First-principles data

According to HSE06 on r²SCAN geometries, the ISF lying in the (111) plane of silicon (Si) [No. 227] (biaxially stretched by 2% in the plane, recurring with a period of 44 Å) (remark: not checked against measurements; a shift away from the gap comes only from the repetition) has a calculated band gap narrowing of -0.013 eV, a valence band edge relative to the perfect crystal's of -0.010 eV and a conduction band edge relative to the perfect crystal's of 0.003 eV. At the TASK on r²SCAN geometries level, the (0001) ESF in gallium nitride (GaN) [No. 186] (image separation of 54 Å) (remark: not checked against measurements) shows a calculated band gap narrowing of 0.151 eV, a valence band edge relative to the perfect crystal's of 0.077 eV and a conduction band edge relative to the perfect crystal's of -0.074 eV. At the HSE06 on r²SCAN geometries level, the I$_{2}$ stacking fault on (0001) in zinc sulfide (ZnS) [No. 186] (image separation of 50 Å) (remark: a shift away from the gap comes only from the repetition) shows a calculated band gap narrowing of 0.012 eV, a valence band edge relative to the perfect crystal's of -0.002 eV and a conduction band edge relative to the perfect crystal's of -0.013 eV. According to HSE06 on r²SCAN geometries, the ISF lying in the (111) plane of aluminum arsenide (AlAs) [No. 216] (biaxially stretched by 2% in the plane, recurring with a period of 46 Å) (remark: not checked against measurements; a shift away from the gap comes only from the repetition) has a calculated band gap narrowing of -0.028 eV, a valence band edge relative to the perfect crystal's of -0.002 eV and a conduction band edge relative to the perfect crystal's of 0.026 eV.